First-principles data

amorphous In-Ga-O with In:Ga = 1:1, Ga atom (bonded to 5 O at 1.80 to 2.10 Å), pristine, quenched model 5 by HSE06 on r²SCAN geometries (remark: such values missed their lab check; a learned potential made the glass) → ⁷¹Ga QCC (C_Q) -11.8 MHz
amorphous In-Zn oxide (In:Zn = 2:1), O atom (neighbours In at 2.04 Å (which has 5 O), In at 2.16 Å (5 O), In at 2.17 Å (5 O)), defect-free, quenched sample 7, 1 eV broadening, energy scale calibrated to ZnO's measured peak by r²SCAN with half a core hole (remark: not checked against measurements; a learned potential made the glass) → maximum cross-section σ_max of the 1st of 3 O K-edge absorption peaks 1.17 Mb, O K-edge absorption cross section at the 2nd of 3 peaks 1.03 Mb, O K-edge absorption cross section at the 3rd of 3 peaks 0.42 Mb
Ge(100)-(2×1):H,OH with one of each on every dimer and all OH along the same edge of the row, Cl atom (in Cl5Si2; bonded to Si; one of 5 alike) of the adsorbed product of the step O-H* + Si2Cl6 → O-Si(SiCl3)Cl2* + HCl (SiCl3 = trichlorosilyl), surface concentration Γ = 0.78 nm⁻² by HSE06 ΔSCF on r²SCAN+rVV10 geometries (remark: its lab check passed, but had no case like this; the product may have lower forms) → BE(Cl 2p3/2) relative to E_vac of the surface prior to adsorption (single-line experimental calibration) 205.32 eV
amorphous In-Zn-O with In:Zn = 1:3, In atom (bonded to 6 O; 3.13 Å from the defect) at an O vacancy holding one H (charge -1; as H on metal; the missing O was bonded to 1 In and 3 Zn; nearest metals In at 1.5 Å, Zn at 1.8 Å, Zn at 1.9 Å, Zn at 2.2 Å and In at 3.3 Å) by LAK on r²SCAN geometries (remark: such values missed their lab check, which had only other elements; a learned potential made the glass; it may ionize in a larger cell; metals trap two of the electrons, and in HSE06 such forms are almost never as stable as charge +1) → ¹¹⁵In quadrupole coupling C_Q (eQV_zz/h) 149 MHz
CH3CH(CH3)OH(ads) → CH3CH(CH2)OH(ads) + H(ads) on Me-amd-precovered (2.5 nm⁻²) Ir(111), 1.61 nm² cell, Me-amd: N,N'-dimethylacetamidinate by harmonic transition-state theory on RPBE//rev-vdW-DF2 (remark: any barrier to entering the layer is left out; may be too fast, as any rise to the separated fragments isn't counted) → log10 of the reactive sticking coefficient at 300 °C, neglecting site blocking by the layer -18.3
monoclinic hafnium dioxide, Sc(Hf)-Cu(i) pair, spin magnetic moments of 0 and 1 μB in charge states 0 and -1, respectively, metastable in charge state 0 by r²SCAN (remark: one charge is never the lowest (negative U); from an extrapolated curve; such values missed their lab check) → structural relaxation energy of the q = -1 state from the atomic positions of the q = 0 state 0.97 eV, HR factor, q = -1, starting at the q = 0 geometry 28
carbon (space group Fd-3m), Ni(C) center, charge -1, spin 3/2, about Td symmetry, nucleus: Ni with 4 C at 1.77 Å, part of the defect and with the most spin by DD-PBE0 on HSE06 geometries → atomic spin population (Voronoi partitioning) 1.387 electrons
HO2⁻ oxidation of the Si-Si bond in SiF3-Si(GeH3)3, a cluster model of SiGe, in water, 3 further explicit waters, etchant at 1 mol/L, a second alternative to the lowest path found, multistep oxidation by PBE0-D3(BJ)/SMD//B3LYP-D4 (remark: this method missed its lab check; rough, as a constrained structure stands in for a saddle) → Gibbs free energy barrier at 25 °C (largest rise from the reactants or any preceding minimum) 70.7 kJ/mol
CH3N(CH3)CH2CHCH2 adsorbed on Al-terminated Ni2Al3(10-11) by optB88-vdW//rev-vdW-DF2 (remark: the same calculation in rev-vdW-DF2 missed its lab check on binding energies) → G_ads (harmonic), 10 Pa, 200 °C -1.14 eV, G_ads (harmonic), 10 Pa, 300 °C -0.82 eV, G_ads (harmonic), 10 Pa, 400 °C -0.51 eV
gaseous Re(SiH2Cl)Cl4 by PBE0-D3(BJ)//ωB97X-D3(BJ) (remark: the singlet is spin-contaminated, so the true gap may be twice this; strong spin-orbit coupling is left out) → singlet–triplet splitting E(S) − E(T) 29.7 kJ/mol
Al2O3 on Si(001), Al atom (bonded to 4 O at 1.73 to 1.86 Å; 4.3 Å from the defect's centre; 3.2 Å into the amorphous Al2O3 from the interface) at a Si dangling bond (backed by two Si and one O) (charge -1; 0.6 Å into the Si from the interface) in a stack by PBEsol ΔSCF on HSE06 geometries (remark: atoms' shifts narrowly missed their lab check; one small model of the interface; the frozen core made Al's shifts 12% off in test molecules) → Al 2p CLS vs. mean BE inside defect-free a-Al2O3 -0.81 eV, Al 2p initial-state shift with respect to the average binding energy in the interior of the amorphous Al2O3 without the defect -0.66 eV, core-hole screening part of the aluminum 2p XPS peak shift from the mean position inside the defect-free amorphous Al2O3 layer -0.15 eV
cobalt disilicide (space group Fm-3m), V(Co)⁰ center, μ_Co taken from the elemental phase by RPBE on rescaled r²SCAN geometries (remark: not checked against measurements) → formation enthalpy 2.07 eV